[PET-MAD-S 1.6 (machine-learned potential)] TiMo3C2N2 (I4/mmm): lowest zone-centre optic mode frequency (negative when imaginary) = -255.9 cm⁻¹
[PBEsol] GeSi8C (R3m), +1.5% biaxial strain in the (10-10) plane, other dimensions held: lowest zone-centre optic mode frequency (negative when imaginary) = 70.16 cm⁻¹
[HISS] ordered Ta0.5Nb0.5Mo2 (P-3m1): lowest zone-centre optic mode frequency (negative when imaginary) = 168.0 cm⁻¹
[HSE06] VCrB2 (Amm2), at 10 GPa: lowest zone-centre optic mode frequency (negative when imaginary) = 292.9 cm⁻¹